Calculated properties

At the r2SCAN level, Zn segregated at the Σ9 (114)[1$\bar{1}$0] symmetric tilt grain boundary in bcc W (W substitutional site, 1.4 Å off the boundary plane, 1 solute/0.85 nm²) (remark: this method missed its lab check) shows a segregation energy relative to a substitutional site in bulk W (negative = favorable segregation) of -0.47 eV.

At the r2SCAN+rVV10 level, the reaction Si-H* + Al(OiPr)3 → Si-Al(OiPr)2* + iPrOH (ligand exchange on a hydrogen-ended surface) on H-saturated Si(100)-2×1 (two H per dimer, one on each Si) (A$_{cell}$ = 1.18 nm²) (remark: crowded by its periodic images) shows a ZPE contribution to E$_a$ (from the adsorbed state) of -0.07 eV and a ZPE(TS) − ZPE(separated reactants) of -0.07 eV.

According to transition-state theory on r2SCAN+rVV10, the etch step (*C)2(*CH)CH + HCl(g) → (*C)(*CH)CHCl + *CH (HCl breaking the C-C back bond) on (2×1)-reconstructed diamond(100) surface, each dimer carbon bonded to a single H (A$_{cell}$ = 1.01 nm²) (remark: this method missed its lab check on barriers) has a log10 of the rate of passage through the TS in s⁻¹ per free site from the gas-phase reactant at 1 Torr and 25 °C of -63.1, a log10 of the rate of passage through the TS in s⁻¹ per free site from the gas-phase reactant at 1 Torr and 250 °C of -34.9, a log10 of the rate of passage through the TS in s⁻¹ per free site from the gas-phase reactant at 1 Torr and 600 °C of -19.9, a log10 of the rate constant in s⁻¹ for reaction from the adsorbed state at 25 °C of -57.0 and a log10 of the rate constant in s⁻¹ for reaction from the adsorbed state at 250 °C of -28.1.

According to r2SCAN, the point defect $\mathrm{I_{i}}$ in NiAl (nickel monoaluminide) [#221] (I replaces Al, displaced Al sits on a Ni site, displaced Ni goes off-lattice (lowest-energy site), 9 Ni/6 Al neighbours) (remark: rough, from a coarse k-mesh) has a V$_{rel}$ of 37.4 Å^3.

At the PBEsol ΔSCF on r2SCAN+rVV10 geometries level, a surface Ga atom (bonded to 3 N, and to F of the adsorbate; 0.1 Å below the adsorbate-free surface's top heavy atom; one of 2 alike) beside the adsorbed product of the step WF6 → WF5* + F* on bare GaN(10-10) (coverage 1.01 per nm²) (remark: its lab check passed, but had no case like this; the product may have lower forms) shows a ΔE$_B$(Ga 2p3/2) relative to the substrate line of 0.47 eV.

At the r2SCAN level, $\mathrm{V_{La}}$-$\mathrm{C_{i}}$ in Al$_2$La [#227] (remark: a host atom left its site as it relaxed) shows a relaxation volume in a 192-site supercell of 1.6 Å^3, a minimum interatomic distance between the defect atom and Al of 2.07 Å, a distance from the C defect atom to the center of the vacant site of 1.95 Å and a Bader charge of the C defect atom of -2.82 e.

At the PBEsol (partly with r2SCAN force constants) + T-matrix and Boltzmann transport level, the point defect $\mathrm{Sn_{Te}}$ in zinc-blende ZnTe (q = -2, defect density 1×10²⁰ cm⁻³, without phonon-carrier scattering) (remark: the same calculation in r2SCAN missed its lab check on dopants that give free carriers; the change in the bonds probably reaches beyond the atoms calculated) shows an avg. phonon-defect scattering rate (ΔM only, f = 0.5 THz) of 0.00048 ns⁻¹, an avg. phonon-defect scattering rate (ΔM only, f = 1 THz) of 0.013 ns⁻¹, an avg. phonon-defect scattering rate (ΔM only, f = 1.5 THz) of 0.16 ns⁻¹ and an avg. phonon-defect scattering rate (ΔM only, f = 2 THz) of 0.16 ns⁻¹.

At the LAK on r2SCAN geometries level, an In atom (bonded to 5 O and 1 H; to 5 O without the defect; 2.18 Å from the defect) at interstitial H (charge -1; as H on metal; nearest metals Ga at 1.7 Å, Zn at 2.2 Å, In at 2.2 Å, Zn at 2.8 Å and In at 3.1 Å) in non-crystalline In–Ga–Zn oxide with [In]:[Ga]:[Zn] = 1:1:2 (remark: such values missed their lab check, which had only other elements; a learned potential made the glass; usually not the lowest form at this charge) shows a ¹¹⁵In C_Q of -176 MHz.

According to HSE06 on r2SCAN+rVV10 geometries, polar orthorhombic ZrO$_2$ with Sn substituting for 6.25% of the cations (ε$_{xx}$ = ε$_{yy}$ = -2% referred to the polar phase's (001) plane, this phase's own lowest-energy orientation, one SQS realization, Zr$_{30}$Sn$_2$O$_{64}$) (remark: not checked against measurements) has a calculated band gap E$_g$ (counting any defect levels) of 5.32 eV.

At the RPBE//rev-vdW-DF2 level, the reaction N2H4* → 2 NH2* on Mo(321) precovered with 1.2 PhEt per nm² (1.67 nm² cell, PhEt: ethylbenzene) (remark: not checked against measurements) shows a ΔE$_{rxn}$ (species adsorbed separately) of -3.76 eV.

At the r2SCAN ΔSCF on r2SCAN+rVV10 geometries level, a Cl atom (bonded to Al of the surface; one of 2 alike) of intact adsorbed Si2Cl6 on bare Al(111) (coverage 0.91 per nm²) (remark: its lab check passed, but had no case like this; partly dissociated, with a bond stretched by over 18%; at best metastable, as a reacted form is lower) shows a Cl 2p3/2 core-level binding energy (CLBE, Fermi-level reference, aligned to one measured peak) of 198.73 eV.

According to r2SCAN+rVV10 on rescaled rev-vdW-DF2 geometries, the (100) face of palladium with one scandium atom incorporated substitutionally in its first atomic layer (remark: the same calculation in rev-vdW-DF2 missed its lab check on pure metals) has a formation energy of substitutional Sc on the Pd site (referenced to the elemental solids) of -3.56 eV and a segregation energy ΔE$_{seg}$ referenced to a like site 3.9 Å beneath the surface (negative values favour this site) of 0.32 eV.

At the LC-ωPBE-D3(BJ)/SMD//B3LYP-D4 with no outer waters and a literature proton hydration energy level, the reaction [Hg(C$_3$H$_3$O$_4$)(H$_2$O)$_4$]⁺ ⇌ [Hg(C$_3$H$_3$O$_4$)(OH)(H$_2$O)$_2$] + H$_2$O + H⁺ in aqueous solution (ligand, in any protonation state: malonate) (remark: the same calculation in ωB97M-V/SMD missed its lab check; the method's mean absolute error on like measurements is 4.1 log units) shows an acid ionization constant (pK_a) at 25 °C of -1.1.

At the transition-state theory on HSE06-D3(BJ)//r2SCAN+rVV10 with a ωB97M-V cluster correction level, the reaction O-H* + Sn(OMe)4 → O-Sn(OMe)3* + MeOH (first ligand exchange) on α-cristobalite SiO$_2$(101) slab with 4.9 single Si–OH groups per square nanometer of surface (A$_{cell}$ = 1.63 nm²) (remark: r2SCAN+rVV10 missed its lab check on barriers; the products lie above the transition state) shows a log10 of the rate constant (s⁻¹) for reaction from the adsorbed state at 100 °C of 6.8, a log10 of the rate constant (s⁻¹) for reaction from the adsorbed state at 200 °C of 8.0, a log10 of the rate constant (s⁻¹) for reaction from the adsorbed state at 300 °C of 8.7 and a log10 of the rate constant (s⁻¹) for reaction from the adsorbed state at 400 °C of 9.3.

At the PBEsol on HSE06 geometries level, F on O's site next to In on Hf's site in monoclinic HfO2 [P21/c] (charge -1, spin 1/2, on the O site with 3 Hf at a mean 2.08 Å, about C1 symmetry, nucleus: In with 6 O at 2.16 to 2.41 Å and 1 F at 2.28 Å, part of the defect and with the most spin) (remark: this charge is never the stable one) shows an atomic spin population (Voronoi partitioning) of 0.345 electrons.

According to HISS, the point defect $\mathrm{Al_{Ge}}$ in alpha-quartz germanium oxide (M$_{tot}$ = 1 μ_B at q = 0, M$_{tot}$ = 0 μ_B at q = -1) has a ΔQ (0/-1) of 2.77 amu^½ Å and a maximum displacement of any atom between the q = 0 and q = -1 geometries of 0.20 Å.

According to PBEsol, polar o-HfO$_2$ with 6.25% of the cations replaced by Y and 1.56% of the O sites left vacant as compensation (ε$_{xx}$ = ε$_{yy}$ = +2% referred to the polar phase's (111) plane, this phase's own lowest-energy orientation, one SQS realization, Hf$_{30}$Y$_2$O$_{63}$) (remark: not checked against measurements) has a short lattice constant of the pseudocubic cell of 5.076 Å, an intermediate pseudocubic lattice parameter of 5.104 Å and a longest cell edge in the pseudocubic setting of 5.282 Å.

According to PBEsol ΔSCF on r2SCAN+rVV10 geometries, a C atom (bonded to N and Al of the surface) of reacted CF2 (split into C (on Al and N) and 2 × F (on Al)) on AlN(0001) with 0.75 F per top-layer Al atom (coverage = 1.00/nm2) (remark: its lab check passed, but had no case like this; the slab has an unscreened polarization field; the slab's own field lowers the top's lines by roughly 0.55 eV against the substrate's; other products may be lower; less sure, as electrons probably drifted into a level that the hole pulls down) has a C 1s core ionization energy (relative to the vacuum level of the surface with no adsorbate, calibrated using one experimental peak) of 292.80 eV.

At the HSE06//r2SCAN+rVV10 level, the reaction HF(g) → HF(surface, split or whole) on rearranged form of bare monoclinic ZrO2(001), after adsorbing 0.9 HF per nm² (1.07 nm² cell) (remark: not checked against measurements) shows an average reaction energy from zero to this coverage of -2.37 eV.

According to HSE06, $\mathrm{H_{i}}$-$\mathrm{Al_{Si}}$ in Si$_2$N$_2$O (disilicon dinitride oxide) [#36] (minimum-energy configuration at every charge state) (remark: the pair may not be bound; not checked against measurements) has a trace of the relaxation volume tensor for q = -2, E$_F$ at the VBM of 12.3 Å^3, a charge-state -2 relaxation volume, Fermi level pinned to the conduction band edge of -6.2 Å^3, a formation energy shift per percent of tensile biaxial (001) strain, q = -2, at E$_F$ = E$_V$ of -151 meV/% and a first derivative of the defect formation energy with respect to tensile strain, [100] uniaxial stress, q = -2, Fermi level pinned at the top of the valence band of -101 meV/%.

At the HISS level, $\mathrm{V_{Ga}}$-$\mathrm{Ca_{Ga}}$ in β-gallia (4-fold O-coordinated Ga site (mean distance 1.84 Å) and 6-fold O-coordinated Ga site (mean distance 2.00 Å), total magnetic moment 1 μB for q = +1 and 2 μB for q = 0) (remark: the same atoms are lower as another defect; the spin is unsure; may be a broken-symmetry spin state; the host also self-traps holes; such barriers missed their lab check, and real ones can be far lower) shows a classical hole-capture energy barrier from the crossing of the configuration-coordinate curves, initial charge 0 of 0.02 eV and a Marcus-theory energy barrier to hole capture, initial charge 0 of 0.01 eV.

According to HSE06 ΔSCF on r2SCAN geometries, Mg on B's site next to a vacancy of N in BN [F-43m] (charge 0, atom: B with 3 N at 1.50 to 1.53 Å, 1.7 Å from the defect) (remark: such values missed their lab check, which had only other elements) has a ΔBE(B 1s) vs. defect-free bulk of -0.35 eV.

According to PBE0-D3(BJ)//ωB97X-D3(BJ), the gas-phase abstraction Nb(CH3)3Cl2 + CH3 → Nb(CH2)(CH3)2Cl2 + CH4 (remark: the same calculation in ωB97M-V missed its lab check on transition metals' reaction enthalpies; a species has a lower, rearranged form) has a reaction enthalpy ΔH$_r$ (298 K) of -35.3 kJ/mol.

According to LAK on r2SCAN geometries, a Zn atom (neighbours O at 1.95, 1.97, 2.08 and 2.11 Å; nearest metal Zn at 2.77 Å; 2.52 Å from the defect) at an O vacancy holding one H (charge 0; as H on metal; the missing O was bonded to 1 Ga and 3 Zn; nearest metals Zn at 1.5 Å, Ga at 2.0 Å, Zn at 2.5 Å, Ga at 3.1 Å and Zn at 3.1 Å) in non-crystalline In–Ga–Zn oxide with [In]:[Ga]:[Zn] = 1:3:6 (remark: not checked against measurements; a learned potential made the glass; the isotropic part lacks core polarization; this form is never the stable one in HSE06) has an isotropic ⁶⁷Zn hyperfine coupling constant of 10.1 MHz, a zinc-67 principal hyperfine parameter A of smallest magnitude of 8.6 MHz, an intermediate-magnitude principal value of the ⁶⁷Zn hyperfine tensor of 9.1 MHz and a largest-magnitude principal value of the ⁶⁷Zn hyperfine tensor of 12.7 MHz.